Calculated properties

Calculations on the (111) surface plane of bcc chromium (film 5.7 angstroms in thickness) with r2SCAN (remark: doubtful) yield an E_vac − E_F of 4.06 eV. In the lab, Cr (α, bcc, Im-3m) shows a work function of 4.5 eV.

Calculations on the (10-10) surface plane of HfZr2N3 in P-3m1 (film 5.5 angstroms in thickness) with vdW-DF-cx yield an E_vac − E_F of 3.39 eV.